A (001) film of nickel monosilicide (thickness ~8 Å, Ge replacing the outermost Si atoms) was studied in DFT-PBE, where its average DOS within approximately ±0.2 eV of the Fermi level equals 0.379 states/eV per atom.

Within DFT (r2SCAN), TiTaNbAl9 (Cm) is found to have a mass density of 4.989 g/cc, a ⟨d_NN⟩ of 2.697 Å, an a-axis length of 13.80 Å, a lattice parameter b of 5.412 Å, a unit-cell parameter c of 5.061 Å and a cell angle beta (conventional cell) of 96.01 deg.

A (11-20)-oriented surface of CdHgSeTe (R3m, No. 160) (d_slab = 4.5 Å) was studied in DFT-PBEsol, where its E_vac − E_CBM equals 3.88 eV.

Au3Mg2 (P-3m1) was studied in DFT-PBEsol, where its a-axis length equals 4.491 Å, its unit-cell parameter c equals 5.607 Å, its mass density equals 10.84 g/cc, its ⟨d_NN⟩ equals 2.726 Å and its minimum interatomic distance equals 2.708 Å.

Within DFT-PBEsol, Si3C (P3m1, No. 156) is found to have an average DOS within approximately ±0.4 eV of the Fermi level of 0.235 states/eV per atom.

A sheet of 3R-tungsten disulphide (R3m, No. 160) (4L) was studied in DFT (LDA), where its cleavage energy equals 0.20 J/m2.

A (11-20) film of HgCdSe2 (thickness ~9 Å, Te replacing the outermost Se atoms) was studied in HSE03, where its E_vac − E_CBM equals 4.07 eV.

A (001)-oriented surface of pyrite-type stannic oxide (d_slab = 10.2 Å) was studied in DFT-PBE (remark: doubtful: it includes the strain energy of another functional's geometry), where its surface energy γ equals 1.46 J/m2.